Computed values

r2SCAN molecular dynamics run on (2×1)-reconstructed silicon (100) surface with one fluorine atom bonded to each dimer atom, one impact of a neutral 25 eV F atom, vertical incidence, aimed 0.1 Å from the highest Si, line passing 0.59 Å from an F at z = +1.5 Å and 0.10 Å from an Si at z = 0 (z up from the top), slab 0 K (remark: one trajectory, not a mean) finished: F projectile depth at deepest penetration (from the topmost host atom, positive downward) = -0.01 Å, minimum over time of the distance from the projectile to the nearest F atom = 1.14 Å, minimum over time of the distance from the projectile to the nearest Si atom = 1.31 Å, largest recoil energy imparted to any one silicon atom of the target = 5.88 eV, largest recoil energy imparted to any one fluorine atom of the target = 14.39 eV